Simulation summary

tetragonal Li2CdSiTe4 (I-4, tetragonal)
functional: derived from HSE06+D3, and from the study of doping limits (r²SCAN, against HSE06's band edges)
span between the two doping limits: 0.68 eV

LiInSiTeSe3 (P1)
functional: derived from HSE06, and from the study of doping limits (r²SCAN+rVV10, against HSE06's band edges)
span between the two doping limits: 0.71 eV

rhombohedral Al16Sb19 (R3, rhombohedral)
functional: derived from HSE06, and from the study of doping limits (r²SCAN+rVV10, against HSE06's band edges)
span between the two doping limits: 0.73 eV

rhombohedral GeSb2Te4 (R3m, rhombohedral)
functional: derived from HSE06, and from the study of doping limits (r²SCAN+rVV10, against HSE06's band edges)
span between the two doping limits: -0.08 eV